According to PBEsol with a finer k-mesh on r2SCAN+rVV10 geometries, a NbN(110)/Pca2_1-Hf0.5Zr0.5O2(001)/NbN(110) heterostructure under short-circuit boundary conditions (thickness: 8 cation planes, alloy: ordered, electrodes: NbN (B1) strained to the film, model: abrupt single-domain, P reference: cubic fluorite) (remark: the same calculation in HSE06 missed its lab check) has an n-type Schottky barrier with polarisation pointing away from the interface of 1.57 eV, an EC − EF at the interface that the polarisation points towards of 0.33 eV, a Schottky barrier for holes ΦBp (P away from the contact) of 2.46 eV and a Φp (P pointing toward the interface) of 3.70 eV. At the HSE06 band edges on the r2SCAN+rVV10 line-up level, a wurtzite Al0.75Sc0.25N(0001) capacitor with Ti-terminated TiB2(0001) electrodes under short-circuit boundary conditions (monodomain layer 8 cation planes thick, lower-fraction cation ordered into zigzag chains, abrupt junctions, TiB2 (AlB2 prototype) strained to be commensurate with the layer) (remark: this method missed its lab check; the electrode is strained by up to 6.8%) shows an n-type Schottky barrier with polarisation pointing away from the interface of 1.52 eV, an EC − EF at the interface that the polarisation points towards of 1.99 eV, a Schottky barrier for holes ΦBp (P away from the contact) of 3.60 eV and a Φp (P pointing toward the interface) of 3.13 eV. According to RPBE on r2SCAN+rVV10 geometries, a shorted capacitor of polar (Pca21) Hf0.5Zr0.5O2 (001) between W(110) electrodes (8 cation planes thick, ordered alloy, bcc W strained to fit the film, abrupt single-domain model, polarization counted from cubic fluorite, with 1/2 O removed and 1/2 N added for each outermost cation at its top interface, polarized away from the top interface) (remark: the same calculation in HSE06 missed its lab check) has an n-type Schottky barrier with polarisation pointing away from the interface of 1.49 eV, an EC − EF at the interface that the polarisation points towards of 1.70 eV, a Schottky barrier for holes ΦBp (P away from the contact) of 2.68 eV and a Φp (P pointing toward the interface) of 2.48 eV. According to RPBE on r2SCAN+rVV10 geometries, (0001)-oriented wurtzite Al0.67Sc0.33N between short-circuited aluminum-terminated CoAl(001) electrodes (monodomain layer 8 cation planes thick, lower-fraction cation ordered into zigzag chains, abrupt junctions, CoAl (CsCl prototype) strained to be commensurate with the layer) (remark: the same calculation in HSE06 missed its lab check; sensitive to spin) has an n-type Schottky barrier with polarisation pointing away from the interface of 0.54 eV, an EC − EF at the interface that the polarisation points towards of 1.36 eV, a Schottky barrier for holes ΦBp (P away from the contact) of 2.50 eV and a Φp (P pointing toward the interface) of 1.68 eV. According to spin-polarized r2SCAN+rVV10 on geometries relaxed without spin, (0001)-oriented wurtzite AlN between short-circuited titanium-terminated TiN(111) electrodes (film: 10 cation layers, single domain, electrodes: cubic (B1) TiN strained to film, interfaces: abrupt) (remark: the same calculation in HSE06 missed its lab check; sensitive to spin) has an n-type Schottky barrier with polarisation pointing away from the interface of 2.30 eV, an EC − EF at the interface that the polarisation points towards of 2.54 eV, a Schottky barrier for holes ΦBp (P away from the contact) of 2.64 eV and a Φp (P pointing toward the interface) of 2.40 eV. At the PBEsol on r2SCAN+rVV10 geometries level, a shorted capacitor of wurtzite Al0.67Sc0.33N (0001) between Ti-ended TiN(111) electrodes (8 cation planes thick, ordered alloy with zigzag chains of the rarer cation, rock-salt TiN strained to fit the film, single domain, with 1/3 N added for each outermost cation at its top interface, polarized toward the top interface) (remark: the same calculation in HSE06 missed its lab check; the electrode is strained by up to 5.6%) shows an n-type Schottky barrier with polarisation pointing away from the interface of 0.49 eV, an EC − EF at the interface that the polarisation points towards of 1.35 eV, a Schottky barrier for holes ΦBp (P away from the contact) of 2.39 eV and a Φp (P pointing toward the interface) of 1.53 eV. According to RPBE on r2SCAN+rVV10 geometries, a wurtzite AlN(0001) capacitor with W-terminated WN(0001) electrodes under short-circuit boundary conditions (idealized single-domain stack with sharp interfaces, film of 8 cation planes, its in-plane lattice imposed on WN (NiAs prototype)) (remark: the same calculation in HSE06 missed its lab check) has an n-type Schottky barrier with polarisation pointing away from the interface of 1.94 eV, an EC − EF at the interface that the polarisation points towards of 2.68 eV, a Schottky barrier for holes ΦBp (P away from the contact) of 2.42 eV and a Φp (P pointing toward the interface) of 1.68 eV. According to PBEsol with a finer k-mesh on r2SCAN+rVV10 geometries, a shorted capacitor of tetragonal (P4mm) PbTiO3 (001) between RuO2-ended SrRuO3(001) electrodes (17 cation planes thick, ending in PbO, cubic perovskite SrRuO3 strained to fit the film, abrupt single-domain model, with Ba in place of all the outermost cations at its top interface, polarized toward the top interface) (remark: the same calculation in HSE06 missed its lab check; carriers spilled into the film in r2SCAN+rVV10, so barriers and fields reflect a pinned band edge, not the interface) has an n-type Schottky barrier with polarisation pointing away from the interface of 0.87 eV, an EC − EF at the interface that the polarisation points towards of -0.20 eV, a Schottky barrier for holes ΦBp (P away from the contact) of 0.72 eV and a Φp (P pointing toward the interface) of 1.78 eV. According to HSE06 band edges on the r2SCAN+rVV10 line-up, a RhAl(110)/Pca2_1-ZrO2(001)/RhAl(110) heterostructure under short-circuit boundary conditions (tFE = 8 cation layers, RhAl (CsCl type) strained to the FE, abrupt interfaces, single domain, P referenced to Fm-3m fluorite) (remark: this method missed its lab check) has an n-type Schottky barrier with polarisation pointing away from the interface of 2.05 eV, an EC − EF at the interface that the polarisation points towards of 2.29 eV, a Schottky barrier for holes ΦBp (P away from the contact) of 3.50 eV and a Φp (P pointing toward the interface) of 3.26 eV. At the spin-polarized r2SCAN+rVV10 on geometries relaxed without spin level, a wurtzite Zn0.67Mg0.33O(0001) capacitor with short-circuited Pt(111) electrodes (8 cation layers thick, ordered alloy with minority cations in zigzag chains, fcc Pt strained to match the film, abrupt interfaces, single domain) (remark: the same calculation in HSE06 missed its lab check) shows an n-type Schottky barrier with polarisation pointing away from the interface of 0.46 eV, an EC − EF at the interface that the polarisation points towards of 1.04 eV, a Schottky barrier for holes ΦBp (P away from the contact) of 1.68 eV and a Φp (P pointing toward the interface) of 1.10 eV. At the TASK on r2SCAN+rVV10 geometries level, (0001)-oriented wurtzite AlN between short-circuited carbon-terminated TiC(111) electrodes (film: 8 cation layers, single domain, electrodes: cubic (B1) TiC strained to film, interfaces: abrupt) (remark: the same calculation in HSE06 missed its lab check) shows an n-type Schottky barrier with polarisation pointing away from the interface of 2.01 eV, an EC − EF at the interface that the polarisation points towards of 5.05 eV, a Schottky barrier for holes ΦBp (P away from the contact) of 4.06 eV and a Φp (P pointing toward the interface) of 1.02 eV. At the TASK on r2SCAN+rVV10 geometries level, a wurtzite Al0.67Sc0.33N(0001) capacitor with B-terminated TiB2(0001) electrodes under short-circuit boundary conditions (monodomain layer 8 cation planes thick, lower-fraction cation ordered into zigzag chains, abrupt junctions, TiB2 (AlB2 prototype) strained to be commensurate with the layer) (remark: the same calculation in HSE06 missed its lab check; the electrode is strained by up to 6.8%; an electrode reconstructed) shows an n-type Schottky barrier with polarisation pointing away from the interface of 1.61 eV, an EC − EF at the interface that the polarisation points towards of 3.24 eV, a Schottky barrier for holes ΦBp (P away from the contact) of 2.54 eV and a Φp (P pointing toward the interface) of 0.91 eV. At the RPBE on r2SCAN+rVV10 geometries level, a capacitor stack at 0 V (film: wurtzite GaN (0001), both electrodes: Zr (0001)) (8 cation planes thick, hcp Zr strained to fit the film, single domain) (remark: the same calculation in HSE06 missed its lab check; an electrode reconstructed; an interface reacted; in GaN, electron barriers came out too high and hole barriers too low) shows an n-type Schottky barrier with polarisation pointing away from the interface of 0.36 eV, an EC − EF at the interface that the polarisation points towards of 1.57 eV, a Schottky barrier for holes ΦBp (P away from the contact) of 1.62 eV and a Φp (P pointing toward the interface) of 0.42 eV. At the TASK on r2SCAN+rVV10 geometries level, a wurtzite AlN(0001) capacitor with short-circuited Pt(111) electrodes (film thickness 6 cation planes, face-centered cubic platinum strained in-plane to match the film, atomically sharp interfaces, single-domain state) (remark: the same calculation in HSE06 missed its lab check; the film is so thin that its interfaces distort its middle; an electrode reconstructed) shows an n-type Schottky barrier with polarisation pointing away from the interface of 4.40 eV, an EC − EF at the interface that the polarisation points towards of 4.43 eV, a Schottky barrier for holes ΦBp (P away from the contact) of 1.61 eV and a Φp (P pointing toward the interface) of 1.57 eV. According to HSE06 band edges on the r2SCAN+rVV10 line-up, a shorted capacitor of tetragonal (P4mm) BaTiO3 (001) between RuO2-ended SrRuO3(001) electrodes (17 cation planes thick, ending in BaO, cubic perovskite SrRuO3 strained to fit the film, abrupt single-domain model, with Pb in place of all the outermost cations at its top interface, polarized toward the top interface) (remark: this method missed its lab check; sensitive to spin) has an n-type Schottky barrier with polarisation pointing away from the interface of 1.48 eV, an EC − EF at the interface that the polarisation points towards of 0.75 eV, a Schottky barrier for holes ΦBp (P away from the contact) of 1.83 eV and a Φp (P pointing toward the interface) of 2.57 eV. At the PBEsol on r2SCAN+rVV10 geometries level, a wurtzite GaN(0001) slab between two RhAl(110) contacts held at equal potential (idealized single-domain stack with sharp interfaces, film of 8 cation planes, its in-plane lattice imposed on RhAl (CsCl prototype)) (remark: the same calculation in HSE06 missed its lab check; the electrode is strained by up to 7.4%; in GaN, electron barriers came out too high and hole barriers too low) shows an n-type Schottky barrier with polarisation pointing away from the interface of 0.36 eV, an EC − EF at the interface that the polarisation points towards of 1.04 eV, a Schottky barrier for holes ΦBp (P away from the contact) of 1.54 eV and a Φp (P pointing toward the interface) of 0.86 eV. According to LDA on r2SCAN+rVV10 geometries, a shorted capacitor of polar (Pca21) Hf0.5Zr0.5O2 (111) between Ni(111) electrodes (6 cation planes thick, ordered alloy, fcc Ni strained to fit the film, abrupt single-domain model, polarization counted from cubic fluorite) (remark: the same calculation in HSE06 missed its lab check) has an n-type Schottky barrier with polarisation pointing away from the interface of 1.44 eV, an EC − EF at the interface that the polarisation points towards of 1.47 eV, a Schottky barrier for holes ΦBp (P away from the contact) of 2.53 eV and a Φp (P pointing toward the interface) of 2.50 eV. At the PBEsol on r2SCAN+rVV10 geometries level, a wurtzite Al0.67Sc0.33N(0001) capacitor with short-circuited Al(111) electrodes (16 cation layers thick, ordered alloy with minority cations in zigzag chains, fcc Al strained to match the film, abrupt interfaces, single domain) (remark: the same calculation in HSE06 missed its lab check; an electrode reconstructed) shows an n-type Schottky barrier with polarisation pointing away from the interface of 0.68 eV, an EC − EF at the interface that the polarisation points towards of 0.85 eV, a Schottky barrier for holes ΦBp (P away from the contact) of 2.15 eV and a Φp (P pointing toward the interface) of 1.98 eV. According to HSE06 band edges on the r2SCAN+rVV10 line-up, a shorted capacitor of wurtzite Al0.67Sc0.33N (0001) between Pt(111) electrodes (8 cation planes thick, ordered alloy with zigzag chains of the rarer cation, fcc Pt strained to fit the film, abrupt single-domain model, with 1/3 N removed for each outermost cation at its top interface, polarized away from the top interface) (remark: this method missed its lab check) has an n-type Schottky barrier with polarisation pointing away from the interface of 1.97 eV, an EC − EF at the interface that the polarisation points towards of 2.57 eV, a Schottky barrier for holes ΦBp (P away from the contact) of 2.31 eV and a Φp (P pointing toward the interface) of 1.71 eV. According to RPBE on r2SCAN+rVV10 geometries, a capacitor stack at 0 V (film: wurtzite Al0.75Sc0.25N (0001), both electrodes: Zr (0001)) (hcp zirconium contacts strained to fit a film 8 cation layers thick, ordered alloy with the less common cation in zigzag chains, single polarization domain) (remark: the same calculation in HSE06 missed its lab check; an interface reacted) has an n-type Schottky barrier with polarisation pointing away from the interface of 0.74 eV, an EC − EF at the interface that the polarisation points towards of 1.58 eV, a Schottky barrier for holes ΦBp (P away from the contact) of 3.08 eV and a Φp (P pointing toward the interface) of 2.24 eV. At the HSE06 band edges on the r2SCAN+rVV10 line-up level, a ferroelectric Pca2_1 ZrO2(001) film sandwiched between Ti(0001) electrodes under short-circuit conditions (8-cation-layer monodomain film, sharp interfaces, hcp Ti electrodes strained to the film lattice, P referenced to cubic fluorite) (remark: this method missed its lab check; the film became distorted at an interface) shows an n-type Schottky barrier with polarisation pointing away from the interface of 1.08 eV, an EC − EF at the interface that the polarisation points towards of 1.00 eV, a Schottky barrier for holes ΦBp (P away from the contact) of 4.45 eV and a Φp (P pointing toward the interface) of 4.53 eV. According to PBEsol with a finer k-mesh on r2SCAN+rVV10 geometries, a ferroelectric Pca2_1 Hf0.5Zr0.5O2(001) film sandwiched between Mo(110) electrodes under short-circuit conditions (8 cation planes thick, ordered alloy, bcc Mo strained to fit the film, abrupt single-domain model, polarization counted from cubic fluorite, with 1/2 O removed and 1/2 N added for each outermost cation at its top interface, polarized away from the top interface) (remark: the same calculation in HSE06 missed its lab check) has an n-type Schottky barrier with polarisation pointing away from the interface of 1.26 eV, an EC − EF at the interface that the polarisation points towards of 1.21 eV, a Schottky barrier for holes ΦBp (P away from the contact) of 2.78 eV and a Φp (P pointing toward the interface) of 2.83 eV. At the RPBE on r2SCAN+rVV10 geometries level, an MFM capacitor at 0 V (ferroelectric: tetragonal P4mm KNbO3 (001), both electrodes: Pd (001)) (17 cation planes thick, ending in KO, fcc Pd strained to fit the film, abrupt single-domain model) (remark: the same calculation in HSE06 missed its lab check) shows an n-type Schottky barrier with polarisation pointing away from the interface of 1.30 eV, an EC − EF at the interface that the polarisation points towards of 0.61 eV, a Schottky barrier for holes ΦBp (P away from the contact) of 0.33 eV and a Φp (P pointing toward the interface) of 1.02 eV. According to TASK on r2SCAN+rVV10 geometries, a ferroelectric Pca2_1 HfO2(001) film sandwiched between Ti(0001) electrodes under short-circuit conditions (8-cation-layer monodomain film, sharp interfaces, hcp Ti electrodes strained to the film lattice, P referenced to cubic fluorite) (remark: the same calculation in HSE06 missed its lab check) has an n-type Schottky barrier with polarisation pointing away from the interface of 1.48 eV, an EC − EF at the interface that the polarisation points towards of 0.97 eV, a Schottky barrier for holes ΦBp (P away from the contact) of 4.34 eV and a Φp (P pointing toward the interface) of 4.85 eV.